Computed values

Crystal & Space group & Case & Method & Result \\
\hline
orthorhombic VMgLiO4 & No. 63 & - & r2SCAN+rVV10 & compression modulus 108 GPa \\
tetragonal Cu2AgAsS4 & No. 121 & H interstitial defect & the study of a defect (r2SCAN, against HSE06's band edges) & energy of formation of the defect with the Fermi energy at the gap centre, in the growth limit that favours it 1.63 eV \\
orthorhombic NbSr2O4Cl & No. 57 & - & r²SCAN & ε_∞ (r2SCAN) 3.09 \\
HgCd2O3 & Immm & - & r²SCAN & total magnetic moment per atom 0.00 Bohr magnetons per atom \\